Calculated properties

Within HSE06@PBE, a free-standing 2D crystal of B2InN3 is found to have an electron affinity of 1.6 eV.
The (100) surface of TiSnO4 [Pmn21] (9.2 Å film) was studied in PBEsol+U, where its electron affinity equals 4.8 eV.
In experiments on BN (cubic, F-43m), the electron affinity is -0.3 eV. The (10-10) face of w-BN [P6_3mc, no. 186] (slab thickness = 13.2 Å) was studied in DFT (PBEsol), where its electron affinity equals 2.7 eV.
A (110) slab of InP (thickness ~8 Å, Sb replacing the outermost P atoms) was studied in DFT (PBE), where its electron affinity equals 3.6 eV.